Calculated properties

an extra O atom in amorphous Al60Ti40, mean over cells, most stable site half filled in equilibrium with ideal triplet O2 gas by DFT (r2SCAN) (remark: not checked against measurements; a learned potential made the glass) → decadic logarithm of the 25 °C gas pressure in bars -155.8, decadic logarithm of the 100 °C gas pressure in bars -122.6, decadic logarithm of the 400 °C gas pressure in bars -63.8